Calculated properties

r²SCAN run on La3MgCu3 (No. 63) finished: ΔEf = -0.1 eV/atom
r²SCAN+rVV10 run on Bi2MoO4(TeO3)2 (C2/c) finished: ΔEf = -1.5 eV/atom
r²SCAN+rVV10 run on Ag8In7TcTe8Se8 (No. 5) finished: ΔEf = -0.3 eV/atom
HSE run on Ag7CuAl8O16 (No. 187) finished: ΔEf = -2.0 eV/atom
r²SCAN run on Ba4NiRe2O12 (No. 160) finished: ΔEf = -2.5 eV/atom
r²SCAN run on LaAuZnP2 (Cm) finished: ΔEf = -0.9 eV/atom
HSE run on strontium germanate (No. 2) finished: ΔEf = -2.4 eV/atom
r²SCAN+U run on Mn16MoSi15O48 (No. 1) finished: ΔEf = -2.6 eV/atom
r²SCAN run on B2 NiZn finished: ΔEf = -0.2 eV/atom
r²SCAN+rVV10 run on PdZnIn (No. 62) finished: ΔEf = -0.4 eV/atom
r²SCAN run on Bi3O2F5 (Pnma) finished: ΔEf = -2.2 eV/atom
r²SCAN run on Cu5Au5Al2 (No. 12) finished: ΔEf = -0.2 eV/atom
HSE run on MgBeSn2P4 (No. 82) finished: ΔEf = -0.3 eV/atom
r²SCAN run on Ca2Cu3 (No. 63) finished: ΔEf = -0.1 eV/atom
HSE06+D3 run on Zr3Te2S4 (No. 156) finished: ΔEf = -1.5 eV/atom
r²SCAN run on Sr16Al24CO48Se3 (No. 216) finished: ΔEf = -3.2 eV/atom
r²SCAN run on Nd4Zr3TiO14 (No. 166) finished: ΔEf = -3.7 eV/atom
r²SCAN run on NaTlBaO3 (No. 9) finished: ΔEf = -1.7 eV/atom
r²SCAN run on Al31HfO48 (No. 146) finished: ΔEf = -3.3 eV/atom
r²SCAN run on Ba8TiW16O51(TeO3)7 (Cm) finished: ΔEf = -2.3 eV/atom
r²SCAN+rVV10 run on ScPS4 (P-1) finished: ΔEf = -1.1 eV/atom
r²SCAN+rVV10 run on Ba4Zr3TiO12 (No. 229) finished: ΔEf = -3.6 eV/atom
r²SCAN+rVV10 run on Bi5Ir2O12 (No. 12) finished: ΔEf = -1.2 eV/atom
r²SCAN run on Rh2GeAs (No. 26) finished: ΔEf = -0.6 eV/atom
r²SCANh run on chalcopyrite CuBSe2 finished: ΔEf = -0.2 eV/atom
r²SCAN run on Hf2TcPd (No. 225) finished: ΔEf = -0.6 eV/atom
r²SCAN run on C36 NbZn2 finished: ΔEf = -0.2 eV/atom
r²SCAN+rVV10 run on Sc6Cu2Al (No. 71) finished: ΔEf = -0.2 eV/atom
r²SCAN run on BaMg6Zn4 (No. 187) finished: ΔEf = -0.1 eV/atom
r²SCAN run on LaIr3Al2 (P6/mmm) finished: ΔEf = -0.9 eV/atom
r²SCAN run on epsilon-FeSi (P213) finished: ΔEf = -0.3 eV/atom [experiment: formation enthalpy = -19.2 kcal/mol (298 K, listed as formation energy)]
r²SCAN+rVV10 run on K4OBr2 (No. 139) finished: ΔEf = -1.7 eV/atom